formula; method; remark; minimum energy thermochemically required for the reaction at 0 K [eV]
gas-phase dissociative ionization e⁻ + ZnCl2(NMe3) → ZnCl(NMe3) + Cl⁺ + 2 e⁻; ωB97M-V//ωB97X-D3(BJ); not checked against measurements; 17.69